- an isolated pair of neutral Co and Rb atoms, lowest electronic state found, relative to the separate atoms: scalar-relativistic PBE0 (remark: not checked against measurements) interaction energy at a separation of 1.2 Å 40.91 eV, interaction energy at a separation of 1.3 Å 25.90 eV, interaction energy at a separation of 1.4 Å 16.45 eV, interaction energy at a separation of 1.5 Å 10.58 eV, interaction energy at a separation of 1.6 Å 6.944 eV, interaction energy at a separation of 1.8 Å 2.816 eV
- amorphous oxide with a metal composition of In:Ga:Zn = 3:1:2, O atom (neighbours Ga at 1.81 Å (which has 4 O), Zn at 1.90 Å (5 O), In at 2.23 Å (6 O); 3.4 Å from the defect) at an O vacancy (charge 0; the missing O was bonded to 2 In and 1 Ga; nearest metals In at 1.7 Å, In at 2.3 Å, Ga at 2.4 Å, Ga at 3.1 Å and Zn at 3.5 Å), 1 eV broadening, energy scale calibrated to ZnO's measured peak: r2SCAN with half a core hole (remark: such values missed their lab check; a learned potential made the glass; it may ionize in a larger cell) oxygen K-edge XAS onset (0.25 Mb cross-section threshold) 531.73 eV, O K-edge XAS intensity-weighted average energy (IWAE, 528–548 eV) 539.06 eV, O K-edge NEXAFS peak position (1st of 3) 534.9 eV, O K-edge photoabsorption peak location (no. 2 of 3) 538.6 eV, O K-edge XAS peak energy E_peak (3rd of 3) 546.3 eV